Q: What does r2SCAN+rVV10 give for Ruddlesden-Popper Sr4Ti3O10 with 2 La for Sr and 2 Na for Sr in 2 formula units (lowest arrangement found, stress-free, space group Pc) (remark: not checked against measurements; the Ruddlesden-Popper cell can't hold tilts that may lower it; its symmetry isn't settled)?
A: The O character of the VBM is 0.98 and the Ti contribution to the conduction band minimum is 0.95.

Task: estimate the r2SCAN+rVV10 result for the 8-formula-unit SrTiO$_3$ perovskite supercell with 2 Na substituted for Sr and 2 Ta for Ti (SG Cm, 1 SQS cell, unstressed) (remark: not checked against measurements).
Answer: O character of the VBM 0.98, Ti contribution to the conduction band minimum 0.80, Ta contribution to the conduction band minimum 0.12 and O contribution to the conduction band minimum 0.06

Task: estimate the r2SCAN+rVV10 result for a coherent, periodic (110) multilayer of perovskite-phase BaTiO$_3$ and BaSnO$_3$ (2 and 2 cation planes in turn, stress-free, space group Pma2) (remark: not checked against measurements).
Answer: O character of the VBM 0.99, Ti contribution to the conduction band minimum 0.60, Sn contribution to the conduction band minimum 0.20 and O contribution to the conduction band minimum 0.19

Task: estimate the r2SCAN+rVV10 result for an anatase TiO$_2$ supercell of 16 formula units with 1 Ga and 1 V substituting for Ti (most favorable arrangement found, P1 symmetry, no external stress) (remark: not checked against measurements).
Answer: O character of the VBM 0.97, V contribution to the conduction band minimum 0.55, Ti contribution to the conduction band minimum 0.31 and O contribution to the conduction band minimum 0.14